Relaxed structures from a DFT study of these cases:
- W on Ga's site with added H near the interface of amorphous SiO2 on β-Ga2O3(-201)
- W on Ga's site near the interface of amorphous SiO2 on β-Ga2O3(-201)

They can include metastable forms and reference structures, such as a clean host or a free molecule. Learned potentials proposed many of the starting structures, and made any amorphous part.

A periodic cell (Ga59O156Si33W, charge +2, net moment 1 μB), relaxed in r2SCAN:
249
Lattice="10.5862 0 0 0.3246 10.5813 0 0 0 27.0751" pbc="T T T"
Ga 4.097 6.824 0.292
Ga 7.995 0.6 0.358
Ga 10.262 2.899 0.631
Ga 1.758 4.767 0.688
O 9.776 1.12 0.847
O 3.507 5.169 0.876
O 5.816 7.174 0.9
O 8.053 9.402 0.891
O 8.975 6.554 1.063
O 2.068 0.339 1.224
O 1.413 3.043 1.152
Ga 6.376 8.842 1.277
O 10.771 8.892 1.268
O 6.947 1.642 1.414
O 3.037 7.997 1.382
O 4.11 2.39 1.482
O 6.293 4.489 1.467
O 5.138 10.114 1.516
O 9.075 3.864 1.586
O 0.839 5.969 1.716
Ga 4.555 4.098 2.217
Ga 0.146 0.089 2.271
Ga 5.316 1.219 2.319
Ga 7.441 3.244 2.292
Ga 6.58 6.118 2.333
Ga 9.034 8.457 2.257
Ga 2.47 2.101 2.41
Ga 1.476 7.555 2.418
Ga 3.518 9.615 2.39
Ga 9.692 5.464 2.536
O 7.193 8.008 2.97
O 0.784 1.519 3.338
O 1.705 9.32 3.331
O 9.522 10.054 3.267
O 2.983 3.676 3.434
O 5.082 5.685 3.409
O 10.039 7.293 3.422
O 3.48 0.746 3.454
O 5.782 2.883 3.453
O 7.955 5.327 3.46
O 6.344 0.128 3.654
O 8.513 2.298 3.68
O 4.509 8.564 3.691
O 10.692 4.398 3.772
O 2.298 6.562 3.818
Ga 8.027 0.611 4.15
Ga 10.219 2.687 4.195
Ga 1.83 4.832 4.215
Ga 4.034 6.887 4.247
Ga 6.182 9.057 4.223
Ga 5.585 3.088 5.244
Ga 1.542 9.429 5.205
Ga 3.391 0.955 5.279
Ga 7.776 5.21 5.287
Ga 9.939 7.32 5.272
O 5.06 1.432 5.892
O 7.257 3.56 5.911
O 9.44 5.676 5.943
O 1.012 7.798 5.895
O 3.197 9.869 5.881
O 0.055 0.034 6.029
O 6.587 6.407 6.035
O 8.736 8.51 6.005
O 7.88 0.71 6.051
O 2.232 2.15 6.076
O 10.068 2.82 6.084
O 4.44 4.26 6.091
O 1.653 4.938 6.1
O 3.854 7.052 6.108
O 6.015 9.174 6.068
Ga 9.404 10.041 7.017
Ga 6.092 0.357 7.061
Ga 0.677 1.57 7.073
Ga 8.302 2.453 7.074
Ga 2.87 3.683 7.072
Ga 10.493 4.558 7.106
Ga 5.048 5.8 7.075
Ga 2.072 6.683 7.064
Ga 7.21 7.914 7.055
Ga 4.236 8.813 7.089
O 9.485 1.223 8.102
O 1.083 3.323 8.146
O 3.254 5.428 8.084
O 5.469 7.581 8.087
O 2.706 8.199 8.146
O 7.612 9.665 8.055
O 6.76 1.838 8.186
O 8.94 3.96 8.204
O 0.537 6.085 8.193
O 4.885 10.351 8.158
O 1.676 0.506 8.339
O 10.383 8.953 8.3
O 3.877 2.636 8.363
O 6.08 4.76 8.358
O 8.214 6.858 8.358
Ga 1.504 9.396 8.831
Ga 3.362 0.957 8.923
Ga 5.578 3.069 8.862
Ga 7.771 5.168 8.92
Ga 9.918 7.276 8.866
Ga 9.304 1.412 9.949
Ga 3.027 5.579 9.9
Ga 5.234 7.735 9.899
Ga 7.492 9.829 9.852
Ga 0.934 3.439 9.997
O 4.718 6.047 10.399
O 9.175 10.281 10.407
O 6.993 8.116 10.502
O 0.39 1.804 10.601
O 2.593 3.931 10.599
O 4.219 8.964 10.742
O 1.329 9.449 10.694
O 3.171 1.158 10.769
O 5.519 3.229 10.75
O 7.616 5.291 10.849
O 1.98 6.829 10.769
O 9.705 7.324 10.784
O 10.343 4.595 10.928
O 8.166 2.473 11.001
O 6.207 0.196 11.12
Ga 5.592 4.905 11.603
Ga 10.264 9.241 11.595
Ga 0.491 6.186 11.696
Ga 2.695 8.398 11.739
Ga 1.446 0.752 11.881
Ga 3.536 2.819 11.95
Ga 8.803 3.995 11.909
Ga 6.498 2.048 11.987
W 7.862 7.079 11.95
Ga 4.561 10.521 11.995
O 8.608 8.825 12.445
O 6.153 6.457 12.472
O 10.386 0.174 12.686
O 4.805 1.631 12.735
O 2.875 10.04 12.704
O 4.189 4.434 12.791
Ga 7.237 9.976 12.79
O 1.953 2.322 12.916
O 0.59 7.863 12.865
O 1.426 5.181 13.003
O 9.025 5.831 13.02
O 3.621 7.324 13.043
O 6.994 3.714 13.171
O 7.524 0.988 13.334
O 9.721 3.034 13.343
O 5.613 9.421 13.273
Ga 9.29 1.27 13.582
Ga 3.103 5.689 13.597
Ga 0.87 3.559 13.716
Ga 5.338 7.687 13.762
O 7.445 7.481 14.037
Si 8.524 6.388 14.544
Si 0.538 7.888 14.502
Si 6.973 3.817 14.833
O 0.852 9.39 14.963
O 1.651 6.869 15.066
O 9.762 7.224 15.148
O 7.887 5.113 15.277
O 0.727 4.213 15.421
O 4.934 7.17 15.425
O 9.349 0.562 15.495
O 7.62 2.499 15.528
O 5.49 3.986 15.464
O 3.15 5.169 15.611
Si 1.513 5.495 15.957
Si 0.547 10.467 16.116
O 1.222 1.135 16.301
Si 8.11 1.265 16.427
O 3.236 2.814 16.384
Si 4.183 4.111 16.394
Si 4.921 8.004 16.778
O 3.976 9.347 16.799
O 6.938 0.276 16.889
O 6.468 8.428 17.104
Si 2.189 2.007 17.315
O 0.98 5.914 17.387
O 0.422 9.602 17.447
O 8.971 1.695 17.699
O 4.481 4.581 17.911
O 4.293 7.142 18.006
Si 6.816 9.723 18.011
O 3.155 1.062 18.168
O 8.15 4.104 18.181
O 1.348 2.928 18.342
Si 3.864 10.094 18.257
O 9.165 6.398 18.698
Si 4.893 5.89 18.828
O 6.499 6.075 18.791
Si 0.198 6.257 18.775
O 5.414 10.05 18.806
Si 8.501 2.694 18.883
Si 0.988 9.225 18.942
O 8.053 9.468 19.018
Si 7.929 5.425 19.106
O 2.581 9.476 19.058
O 0.767 7.668 19.264
O 7.123 2.143 19.531
Si 0.671 3.429 19.75
O 0.574 5.043 19.753
O 9.77 2.794 19.866
O 10.57 10.101 19.869
O 4.316 5.882 20.331
Si 9.024 9.762 20.3
O 7.924 4.935 20.641
Si 6.936 1.53 21.039
O 8.075 0.402 21.124
O 1.477 3.026 21.058
O 5.458 0.905 21.215
O 9.136 8.511 21.315
O 3.303 10.294 21.72
Si 7.31 4.329 22.027
Si 4.404 5.585 21.952
O 7.329 2.71 22.062
Si 4.152 0.799 22.171
O 5.75 4.716 22.156
O 3.565 2.281 22.293
Si 2.36 3.329 22.38
O 3.045 4.791 22.351
O 0.9 8.781 22.553
Si 9.843 8.63 22.783
Si 2.173 9.777 22.834
O 4.527 6.878 22.924
O 8.276 4.896 23.177
O 1.202 0.58 23.332
O 9.279 9.983 23.493
O 9.335 7.32 23.588
O 4.658 0.413 23.653
O 1.44 3.109 23.72
O 3.09 9.18 24.02
Si 8.27 6.203 24.134
O 6.734 6.628 24.239
Si 0.898 1.733 24.398
Si 5.218 7.147 24.404
O 9.9 1.605 24.721
Si 4.426 9.875 24.66
O 5.51 8.712 24.777
Si 8.986 0.238 24.877
O 7.662 0.71 25.645
O 8.704 5.791 25.62
O 4.27 6.586 25.576
O 1.621 1.456 25.841
O 9.929 9.709 25.912
O 4.068 10.534 26.099
O 0.237 7.23 26.313
O 1.811 9.383 26.328
Si 2.246 0.192 26.658
O 10.71 4.636 26.715
Si 0.377 8.785 26.685
Si 9.783 6.045 26.764

A periodic cell (Ga59O156Si33W, charge +1, net moment 2 μB), relaxed in r2SCAN:
249
Lattice="10.5862 0 0 0.3246 10.5813 0 0 0 27.0751" pbc="T T T"
Ga 4.089 6.837 0.304
Ga 7.987 0.602 0.37
Ga 10.253 2.9 0.649
Ga 1.75 4.77 0.696
O 9.772 1.118 0.847
O 3.501 5.172 0.86
O 5.812 7.182 0.904
O 8.042 9.404 0.897
O 1.413 3.037 1.137
O 8.961 6.553 1.064
O 2.062 0.332 1.225
Ga 6.367 8.848 1.311
O 10.761 8.891 1.273
O 6.933 1.648 1.412
O 3.026 8.004 1.388
O 4.103 2.389 1.483
O 6.282 4.489 1.466
O 5.127 10.119 1.524
O 9.057 3.873 1.578
O 0.827 5.979 1.707
Ga 4.546 4.099 2.22
Ga 0.141 0.087 2.282
Ga 5.307 1.221 2.335
Ga 7.43 3.246 2.302
Ga 6.571 6.117 2.336
Ga 9.025 8.462 2.269
Ga 2.463 2.102 2.413
Ga 1.469 7.556 2.432
Ga 3.513 9.616 2.412
Ga 9.678 5.469 2.544
O 7.188 8.008 2.979
O 0.777 1.527 3.329
O 1.698 9.323 3.338
O 9.514 10.057 3.269
O 2.97 3.685 3.418
O 5.069 5.687 3.401
O 10.03 7.294 3.424
O 3.473 0.749 3.461
O 5.772 2.884 3.456
O 7.941 5.324 3.462
O 6.346 0.117 3.648
O 8.514 2.29 3.662
O 10.692 4.39 3.749
O 4.517 8.554 3.688
O 2.302 6.555 3.809
Ga 8.021 0.613 4.164
Ga 10.212 2.688 4.205
Ga 1.822 4.832 4.223
Ga 4.033 6.884 4.268
Ga 6.181 9.054 4.251
Ga 1.535 9.434 5.224
Ga 3.385 0.951 5.295
Ga 5.575 3.096 5.255
Ga 7.758 5.222 5.3
Ga 9.921 7.329 5.283
O 5.06 1.43 5.882
O 7.258 3.557 5.89
O 9.435 5.672 5.921
O 1.006 7.794 5.876
O 3.199 9.861 5.878
O 0.041 0.043 6.022
O 6.567 6.422 6.03
O 8.714 8.517 6.001
O 7.873 0.721 6.05
O 2.222 2.154 6.068
O 10.06 2.823 6.081
O 4.426 4.274 6.08
O 1.636 4.937 6.091
O 3.842 7.056 6.116
O 6.004 9.179 6.082
Ga 9.389 10.049 7.028
Ga 6.082 0.365 7.076
Ga 0.666 1.576 7.083
Ga 8.288 2.463 7.086
Ga 2.86 3.688 7.075
Ga 10.479 4.564 7.112
Ga 5.035 5.81 7.103
Ga 2.057 6.688 7.069
Ga 7.192 7.917 7.087
Ga 4.228 8.812 7.126
O 7.611 9.684 8.049
O 9.477 1.232 8.104
O 1.076 3.323 8.139
O 3.225 5.423 8.07
O 5.455 7.581 8.111
O 2.679 8.205 8.14
O 6.746 1.851 8.184
O 8.93 3.967 8.192
O 0.522 6.093 8.174
O 4.873 10.364 8.154
O 1.675 0.503 8.327
O 6.098 4.739 8.319
O 8.22 6.841 8.347
O 10.383 8.954 8.28
O 3.877 2.635 8.35
Ga 3.354 0.963 8.933
Ga 5.566 3.079 8.89
Ga 7.765 5.162 8.949
Ga 9.915 7.285 8.879
Ga 1.491 9.403 8.852
Ga 3 5.573 9.898
Ga 7.486 9.837 9.859
Ga 9.301 1.414 9.963
Ga 0.931 3.433 9.998
Ga 5.255 7.697 9.975
O 4.714 5.975 10.302
O 9.178 10.282 10.396
O 6.999 8.151 10.456
O 0.399 1.792 10.586
O 2.594 3.914 10.586
O 1.317 9.455 10.703
O 3.176 1.156 10.769
O 5.507 3.24 10.767
O 1.965 6.813 10.778
O 9.745 7.348 10.774
O 4.199 8.948 10.751
O 10.346 4.588 10.895
O 7.6 5.248 10.857
O 8.174 2.473 11.019
O 6.198 0.216 11.121
Ga 5.606 4.95 11.62
Ga 10.243 9.247 11.618
Ga 0.463 6.176 11.721
Ga 2.669 8.399 11.754
Ga 1.454 0.758 11.884
Ga 3.549 2.829 11.947
Ga 8.807 4.016 11.92
W 7.908 7.091 11.912
Ga 6.489 2.055 11.996
Ga 4.566 10.511 12.01
O 6.019 6.605 12.317
O 8.653 8.876 12.552
O 10.403 0.188 12.692
O 4.795 1.635 12.745
O 2.874 10.051 12.71
O 4.189 4.446 12.793
Ga 7.244 9.967 12.785
O 1.961 2.328 12.911
O 0.62 7.867 12.865
O 1.429 5.168 13.009
O 9.147 5.75 12.99
O 3.562 7.356 13.083
O 6.976 3.723 13.18
O 7.505 1 13.34
O 9.723 3.021 13.349
O 5.618 9.434 13.299
Ga 9.272 1.264 13.555
Ga 3.1 5.697 13.579
Ga 0.867 3.55 13.715
Ga 5.348 7.667 13.707
O 7.44 7.341 13.984
Si 8.569 6.313 14.473
Si 0.533 7.877 14.495
Si 6.979 3.811 14.836
O 0.848 9.377 14.972
O 1.645 6.866 15.083
O 9.761 7.199 15.119
O 7.951 5.059 15.272
O 0.74 4.192 15.431
O 4.945 7.181 15.396
O 9.339 0.549 15.499
O 7.59 2.478 15.538
O 5.503 4.002 15.488
O 3.152 5.168 15.629
Si 1.514 5.487 15.954
Si 0.536 10.462 16.107
O 1.215 1.131 16.299
Si 8.098 1.247 16.419
O 3.245 2.805 16.398
Si 4.185 4.111 16.398
Si 4.92 7.997 16.749
O 3.977 9.345 16.793
O 6.929 0.26 16.898
O 6.461 8.414 17.12
Si 2.183 2 17.31
O 0.975 5.896 17.389
O 0.414 9.61 17.451
O 8.95 1.682 17.701
O 4.477 4.569 17.926
O 4.285 7.133 17.981
Si 6.806 9.711 18.016
O 3.133 1.047 18.175
O 8.118 4.096 18.181
O 1.341 2.918 18.346
Si 3.858 10.081 18.25
O 9.153 6.388 18.693
Si 4.88 5.893 18.818
O 6.487 6.08 18.808
Si 10.773 6.248 18.763
O 5.404 10.046 18.813
Si 8.477 2.685 18.874
Si 0.984 9.216 18.933
O 8.041 9.465 19.034
Si 7.915 5.42 19.102
O 2.579 9.453 19.056
O 0.751 7.66 19.258
O 7.104 2.135 19.54
Si 0.65 3.425 19.741
O 0.557 5.039 19.753
O 9.748 2.792 19.856
O 10.574 10.088 19.876
O 4.3 5.895 20.324
Si 9.025 9.76 20.301
O 7.923 4.931 20.64
Si 6.94 1.52 21.047
O 8.096 0.411 21.128
O 1.434 3.028 21.067
O 5.478 0.864 21.246
O 9.125 8.513 21.324
O 3.307 10.272 21.719
Si 4.395 5.585 21.938
Si 7.303 4.328 22.021
O 7.318 2.708 22.068
O 5.742 4.717 22.142
Si 4.143 0.793 22.164
O 3.562 2.281 22.211
O 3.039 4.785 22.34
Si 2.355 3.322 22.36
O 0.892 8.77 22.559
Si 9.833 8.629 22.789
Si 2.168 9.766 22.83
O 4.516 6.871 22.918
O 8.265 4.894 23.176
O 1.197 0.576 23.309
O 9.279 9.985 23.502
O 9.32 7.32 23.594
O 4.593 0.464 23.678
O 1.469 3.091 23.722
O 3.077 9.176 24.024
Si 8.26 6.197 24.139
O 6.721 6.616 24.245
Si 0.916 1.717 24.395
Si 5.212 7.159 24.392
O 9.919 1.599 24.727
O 5.525 8.733 24.701
Si 4.414 9.876 24.656
Si 8.992 0.24 24.887
O 8.696 5.784 25.622
O 4.264 6.638 25.579
O 7.67 0.723 25.651
O 1.653 1.428 25.825
O 9.924 9.706 25.918
O 4.075 10.483 26.12
O 10.807 7.228 26.311
O 1.802 9.368 26.33
Si 2.251 0.168 26.668
O 10.702 4.636 26.717
Si 0.368 8.779 26.695
Si 9.774 6.041 26.772

A periodic cell (Ga59O156Si33W, charge +1, net moment 2 μB), relaxed in r2SCAN:
249
Lattice="10.5862 0 0 0.3246 10.5813 0 0 0 27.0751" pbc="T T T"
Ga 4.092 6.837 0.299
Ga 7.989 0.602 0.37
Ga 10.257 2.899 0.641
Ga 1.753 4.769 0.693
O 9.775 1.116 0.845
O 3.505 5.172 0.859
O 5.815 7.179 0.903
O 8.045 9.403 0.896
O 1.415 3.038 1.138
O 8.963 6.548 1.058
O 2.065 0.334 1.228
Ga 6.37 8.846 1.31
O 10.759 8.891 1.269
O 6.938 1.645 1.418
O 3.031 8.003 1.386
O 4.107 2.388 1.485
O 6.287 4.485 1.467
O 5.13 10.118 1.526
O 9.066 3.865 1.587
O 0.829 5.98 1.702
Ga 4.549 4.098 2.221
Ga 0.144 0.087 2.278
Ga 5.31 1.219 2.338
Ga 7.435 3.243 2.306
Ga 6.576 6.115 2.333
Ga 9.029 8.462 2.269
Ga 2.467 2.102 2.415
Ga 1.474 7.554 2.426
Ga 3.518 9.615 2.412
Ga 9.685 5.468 2.539
O 7.192 8.005 2.978
O 0.78 1.526 3.33
O 1.7 9.319 3.332
O 9.519 10.056 3.268
O 2.975 3.683 3.421
O 5.075 5.684 3.401
O 10.032 7.291 3.425
O 3.479 0.749 3.465
O 5.775 2.879 3.461
O 7.948 5.323 3.459
O 6.349 0.112 3.651
O 8.514 2.289 3.673
O 4.521 8.552 3.689
O 10.699 4.396 3.755
O 2.304 6.551 3.806
Ga 8.024 0.607 4.166
Ga 10.216 2.692 4.197
Ga 1.831 4.829 4.233
Ga 4.035 6.88 4.261
Ga 6.186 9.049 4.253
Ga 1.533 9.424 5.215
Ga 3.401 0.943 5.301
Ga 5.581 3.083 5.261
Ga 7.765 5.224 5.294
Ga 9.928 7.32 5.286
O 5.075 1.418 5.896
O 7.262 3.562 5.89
O 9.441 5.663 5.929
O 1.013 7.783 5.877
O 3.196 9.852 5.867
O 0.042 0.034 6.015
O 6.578 6.417 6.036
O 8.716 8.508 6.004
O 7.874 0.712 6.053
O 2.242 2.151 6.076
O 10.072 2.827 6.077
O 4.433 4.259 6.092
O 1.657 4.93 6.105
O 3.845 7.037 6.111
O 6.006 9.168 6.085
Ga 9.381 10.038 7.028
Ga 6.089 0.354 7.11
Ga 0.682 1.568 7.061
Ga 8.291 2.463 7.066
Ga 2.876 3.679 7.1
Ga 10.49 4.555 7.118
Ga 5.047 5.794 7.095
Ga 2.068 6.673 7.078
Ga 7.197 7.922 7.098
Ga 4.23 8.803 7.104
O 9.495 1.23 8.063
O 3.252 5.418 8.105
O 5.448 7.554 8.093
O 2.692 8.194 8.129
O 7.602 9.672 8.086
O 4.851 10.352 8.136
O 6.775 1.861 8.187
O 1.086 3.322 8.151
O 8.934 3.945 8.216
O 0.524 6.087 8.17
O 1.678 0.506 8.325
O 6.089 4.738 8.348
O 8.222 6.834 8.348
O 10.392 8.946 8.265
O 3.895 2.628 8.379
Ga 1.504 9.397 8.815
Ga 5.586 3.062 8.927
Ga 7.765 5.16 8.944
Ga 9.919 7.281 8.866
Ga 3.36 0.955 8.95
Ga 9.341 1.384 9.891
Ga 3.06 5.541 9.94
Ga 5.244 7.67 9.93
Ga 7.434 9.851 9.94
Ga 0.931 3.44 10.014
O 9.175 10.283 10.341
O 4.757 5.971 10.431
O 6.958 8.122 10.455
O 0.395 1.795 10.594
O 2.6 3.894 10.616
O 4.201 8.908 10.729
O 1.332 9.432 10.668
O 3.139 1.149 10.78
O 5.604 3.222 10.799
O 1.974 6.786 10.76
O 9.749 7.341 10.76
O 5.996 0.344 10.895
O 10.325 4.593 10.903
O 7.626 5.245 10.863
O 8.304 2.293 11.257
Ga 10.257 9.235 11.556
Ga 5.64 4.881 11.732
Ga 0.476 6.169 11.714
Ga 2.667 8.38 11.712
Ga 1.486 0.718 11.896
W 7.906 7.119 11.903
Ga 4.643 10.472 11.945
Ga 6.401 1.88 11.993
Ga 3.501 2.793 12.003
Ga 8.778 4.081 11.964
O 8.61 8.923 12.371
O 10.393 0.172 12.645
O 6.136 6.451 12.573
O 2.924 10.004 12.683
O 4.735 1.597 12.789
O 4.162 4.398 12.832
Ga 9.128 1.4 12.922
O 1.916 2.295 12.944
O 0.606 7.853 12.857
O 1.395 5.13 13.013
O 9.085 5.81 13.036
O 3.525 7.289 13.03
O 6.968 3.686 13.184
O 5.655 9.39 13.279
O 7.456 0.843 13.386
O 9.685 3.081 13.356
Ga 7.416 9.644 13.518
Ga 3.059 5.647 13.606
Ga 5.225 7.654 13.676
Ga 0.833 3.519 13.763
O 7.54 7.638 14.066
Si 8.547 6.417 14.508
Si 0.566 7.88 14.492
Si 6.973 3.817 14.843
O 0.885 9.376 14.951
O 1.667 6.84 15.059
O 7.818 5.184 15.239
O 9.797 7.209 15.156
O 4.931 7.197 15.386
O 7.656 2.521 15.54
O 5.487 3.945 15.498
O 0.724 4.199 15.461
O 9.258 0.365 15.612
O 3.15 5.146 15.643
Si 1.515 5.486 15.975
Si 0.487 10.424 16.114
O 1.145 1.123 16.315
Si 8.115 1.242 16.404
O 3.209 2.785 16.415
Si 4.173 4.072 16.412
Si 4.908 8.01 16.745
O 3.954 9.346 16.8
O 6.862 0.328 16.879
O 6.45 8.457 17.085
Si 2.127 1.979 17.313
O 0.987 5.932 17.402
O 0.502 9.513 17.437
O 8.922 1.687 17.718
O 4.478 4.556 17.93
O 4.289 7.125 17.966
Si 6.787 9.759 17.991
O 3.072 1.028 18.188
O 8.122 4.118 18.174
Si 3.839 10.075 18.263
O 1.306 2.914 18.351
O 9.156 6.407 18.694
Si 4.885 5.888 18.808
O 6.489 6.096 18.788
Si 10.776 6.254 18.784
O 5.39 10.06 18.809
Si 8.453 2.701 18.871
Si 1.009 9.186 18.944
O 8.035 9.504 18.994
Si 7.916 5.438 19.096
O 2.605 9.413 19.103
O 0.762 7.643 19.325
O 7.068 2.181 19.543
Si 0.622 3.416 19.749
O 0.542 5.03 19.756
O 10.579 10.093 19.838
O 9.714 2.801 19.87
O 4.308 5.896 20.316
Si 9.026 9.787 20.262
O 7.908 4.952 20.635
Si 6.936 1.54 21.041
O 8.107 0.443 21.088
O 1.411 3.021 21.074
O 5.484 0.866 21.259
O 9.112 8.546 21.3
O 3.305 10.284 21.721
Si 4.391 5.588 21.93
Si 7.3 4.339 22.016
O 7.32 2.719 22.072
O 5.737 4.72 22.146
Si 4.141 0.804 22.164
O 3.56 2.292 22.198
O 3.03 4.791 22.324
Si 2.348 3.327 22.353
O 0.881 8.791 22.544
Si 9.819 8.655 22.766
Si 2.161 9.778 22.825
O 4.508 6.873 22.913
O 8.265 4.91 23.167
O 1.192 0.587 23.31
O 9.27 10.009 23.489
O 9.306 7.346 23.572
O 4.577 0.481 23.685
O 1.475 3.099 23.727
O 3.065 9.184 24.021
Si 8.258 6.215 24.126
O 6.718 6.624 24.243
Si 0.919 1.727 24.398
Si 5.207 7.165 24.383
O 9.923 1.607 24.738
O 5.517 8.741 24.687
Si 4.404 9.882 24.652
Si 8.991 0.249 24.882
O 8.704 5.8 25.606
O 4.263 6.644 25.575
O 7.672 0.729 25.652
O 1.658 1.434 25.827
O 9.92 9.703 25.904
O 4.074 10.479 26.123
O 0.227 7.229 26.31
O 1.799 9.375 26.332
Si 2.252 0.172 26.669
O 10.701 4.635 26.715
Si 0.364 8.782 26.689
Si 9.776 6.043 26.764
